DFT results

[r2SCAN] Ba3CaSn2 (Ibam), (110) surface, ending in half a plane of Ba over Ba: γ_surf = 0.62 J/m²
[r2SCAN+rVV10] Al2GeTe (I-42d), (101) surface, ending in half a plane of Al over Te: γ_surf = 0.92 J/m²
[r2SCAN] Ca2Ge7O16 (P-4b2), (110) surface plane, top layer 4 O, then 2 Ge: γ_surf = 1.08 J/m²
[r2SCAN] Ba2Sc2O5 (C2/c), (110) surface, ending in half a plane of O over O and Ba: γ_surf = 0.73 J/m²
[r2SCAN] Ti2Rh (I4/mmm), (101) surface plane, top layer Ti, then Rh: γ_surf = 2.46 J/m²
[r2SCAN] KTe3O6F (R-3), (01-12) surface plane, top layer Te, then O: γ_surf = 0.41 J/m²
[r2SCAN+rVV10] anti-Ruddlesden-Popper Ca4Sb2O (I4/mmm), (001) surface plane, top layer Ca, then Sb: γ_surf = 0.57 J/m²
[r2SCAN] Zr2TiN (Immm), (011) surface plane, top layer half a layer of Ti, then Zr: γ_surf = 2.18 J/m²
[r2SCAN] TeO3 (Pnna), (001) surface, ending in half a plane of O over Te: γ_surf = 1.05 J/m²
[r2SCAN] Sr3CuPtO6 (C2/c), (001) surface plane, top layer half a layer of O, then half a layer of Pt, O, half a layer of O and Sr: γ_surf = 1.46 J/m²
[r2SCAN+U] NiInGaF6 (P312), (11-20) surface plane, top layer F, then F and F: γ_surf = 0.48 J/m²
[r2SCAN+U] nickel selenite (NiSeO3) (Pnma), (100) surface plane, top layer 2 O, then O: γ_surf = 0.67 J/m²
[r2SCAN] LaInF6 (Fm-3m), (100) surface plane, top layer F, then LaInF4: γ_surf = 0.60 J/m²
[r2SCAN] monoclinic molybdenum dioxide (P2_1/c), (11-1) surface plane, top layer O, then O and Mo4O4: γ_surf = 1.62 J/m²
[r2SCAN] Na3AlP2 (Ibam), (121) surface, ending in Na over Na and NaAl: γ_surf = 0.46 J/m²
[r2SCAN] Ca2GeB2O7 (P-42_1m), (101) surface plane, top layer O (out of BO3), then Ca, BO2 (out of BO3) and GeO: γ_surf = 1.41 J/m²
[r2SCAN+rVV10] Ba2SrAs4 (Fdd2), (100) surface plane, top layer As, then As and Ba2Sr: γ_surf = 0.63 J/m²
[r2SCAN] Cr3Si-type triniobium aluminide, (111) surface plane, top layer half a layer of Al, then 3 Nb: γ_surf = 2.16 J/m²
[r2SCAN] FeB-type HfSi (Pnma), (001) surface, ending in HfSi over HfSi: γ_surf = 1.99 J/m²
[r2SCAN] RbZn2(HPO4)(PO4) (P-1), (010) surface plane, top layer H, then ZnO2: γ_surf = 0.42 J/m²
[r2SCAN] Sr5Sn3 (I4/mcm), (112) surface plane, top layer half a layer of Sr, then Sr: γ_surf = 0.58 J/m²
[r2SCAN] Sc2RuZn3 (R-3m), (01-12) surface plane, top layer half a layer of Zn, then Sc: γ_surf = 1.63 J/m²
[r2SCAN+U+rVV10] titanium oxybromide (TiOBr) (Pmmn), (001) surface plane, top layer Br, then Ti: γ_surf = 0.13 J/m²
[r2SCAN] CrB-type YCo (Cmcm), (001) surface plane, top layer YCo, then YCo: γ_surf = 1.43 J/m²
[r2SCAN] Mg2MnTi3S8 (R-3m), (0001) surface plane, top layer half a layer of Mn, then Mg: γ_surf = 0.45 J/m²
[r2SCAN] Zr4N3 (C2/m), (31-1) surface, ending in Zr4N3 over Zr4N3: γ_surf = 1.62 J/m²
[r2SCAN] aluminum nitride (AlN) (P4_2/mnm), (110) surface plane, top layer half a layer of Al2N2, then AlN: γ_surf = 2.51 J/m²
[r2SCAN+U] Ba5Mo2O10 (Cc), (010) surface plane, top layer half a layer of Ba4O2, then O: γ_surf = 0.69 J/m²
[r2SCAN+rVV10] K2Mg(CO3)2·4H2O (P2_1/c), (10-1) surface plane, top layer H, then H, O2H2, O and KC: γ_surf = 0.42 J/m²
[r2SCAN+rVV10] Sb4(P2Se6)3 (P2_1/c), (10-4) surface plane, top layer Se, then Se and Se: γ_surf = 0.28 J/m²
[r2SCAN] Ba2PtZn3 (Fmmm), (111) surface plane, top layer 2 Zn, then 2 Ba: γ_surf = 0.52 J/m²
[r2SCAN] Y3ScO6 (R-3), (21-34) surface plane, top layer YO, then YO and O: γ_surf = 1.36 J/m²